β-Si3N4 (P63/m) (started as P63) was studied in PET-MAD-S 1.6 (machine-learned potential), where its relative total energy (I-43d phase taken as zero) equals -93.16 meV atom⁻¹.